Computed values

hydroxylated MgO(111), with 13.1 bridging OH per nm², recoil ejection of OH from the surface, kick along the outward normal to the group OH as a whole, which has 3 O-Mg bonds to the surface and whose O lies 0.96 Å below the highest atom, 0.91 nm² cell at 0 K, one trajectory after a recoil of 6.9 eV / r2SCAN molecular dynamics (remark: the fragment may still share charge with the slab where its flight was stopped) / magnetic moment within the OH's atomic spheres (at 54.31 fs): 0.00 μB